DFT results

When a free-standing (010) slab of monoclinic (P21/c) HfO2 with 6 cation layers (clean film held at +1.5% biaxial lattice strain) is calculated with r2SCAN+rVV10 (remark: not checked against measurements), the average bond length in cation layer 1 from the surface (averaged over both surfaces) is 2.092 Å, the average bond length in cation layer 2 from the surface (averaged over both surfaces) is 2.139 Å and the average bond length in cation layer 3 from the surface (averaged over both surfaces) is 2.128 Å.